{"compound": "α-cristobalite SiO2(101) with 4.9 single silanols per nm²", "system": "band of the Si-O stretch of O bonded to Ir and Si (mixed with the rock of CH2 bonded to two C; 2 modes per cell) at the reacting site after the step O-H* + Ir(EtCp)(cod) → O-Ir(cod)* + EtCpH (cod = 1,5-cyclooctadiene), 1.6 nm² cell", "method": "PBEsol", "remark": "another conformer than in r2SCAN+rVV10; the product may have lower forms", "average interatomic distance in the bonds that stretch [angstrom]": 1.605}